Calculated properties

B-Ta2O5, point defect Ag_i / HSE (remark: a lower state may be missing; this method missed its lab check on levels) / zero-phonon line (ZPL) for electron capture at q = +2 3.52 eV / lattice relaxation energy for electron capture by the +2 charge state 1.34 eV / mean energy of the phonons coupled to electron capture by a center of charge +2 56 meV / classical nonradiative multiphonon (NMP) barrier for electron capture in charge state +2 0.88 eV / photoluminescence peak energy for radiative recombination of a conduction-band electron with the defect in charge state +2 2.17 eV / 300 K emission peak width (FWHM) for capture of a CBM electron by the +2 charge state 0.73 eV